Computed values

Calculations on the (010) monoclinic Ge3Se2Te surface (P21/m) (slab thickness = 10.1 Å) with r2SCAN yield an ionization potential of 4.8 eV.
Calculations on the (100) mixed-valence perovskite CsAuBr3 surface (slab thickness = 11.5 Å) with r2SCAN yield a CBM depth below vacuum of 5.4 eV.
Calculations on neutral antisite Sn on the Sb sublattice in rhombohedral Pd2Sn4Sb (R-3m) (28 atoms/cell) with OFR2 yield a DOS within ~0.4 eV of EF of 0.455 states/eV per atom.
With r2SCAN, we obtain for hexagonal PdAg (P-6m2) a DOS within ~0.2 eV of EF of 0.448 states/eV per atom and an average band velocity magnitude at EF of 6.688 10⁵ m/s.
Calculations on Sn substituting for Si (3-fold site) in ScRhNiSi3 (C2/m) (1 in 24) with HSE06 yield a ΔE_sub of 0.9 eV.
Calculations on tetragonal silver tetrathioarsenate (Ag3AsS4) (I-42m) with HSEsol yield a theoretical band-gap energy of 1.4 eV.
Calculations on a (100) film of IrNi4 (about 8 Å thick ({310} on the underlying cubic axes)) with HISS (remark: doubtful) yield a work function of 4.4 eV.
With r2SCAN, we obtain for a (11-20) thin film of ordered Cs0.8K0.2H (≈9-Å-thick layer with the outermost Cs substituted by Li, indices in the ordered crystal's lattice basis) an ionization potential of 4.1 eV.